{"compound": "sapphire (aluminum oxide)", "system": "Cl-Si pair (Cl_O–Si_Al), charge state 0", "method": "r²SCAN", "Q_Al (Bader, single atom at r = 4.0 Å from the defect centre) [e]": 2.50}
{"compound": "clean AlN(10-10)", "system": "surface Al atom (bonded to 3 N, and to O of the adsorbate; 0.1 Å above the adsorbate-free surface's top heavy atom; one of 2 alike) beside reacted acetylacetone (enol) (split into C5H7O2 (on Al and N) and H (on N)), adsorption density 1.08 nm⁻²", "method": "r²SCAN on r²SCAN+rVV10 geometries", "remark": "other products may be lower", "Q_Bader of Al (ground state) [e]": 2.42, "final-state Bader charge of Al, including the core-hole charge [e]": 2.75}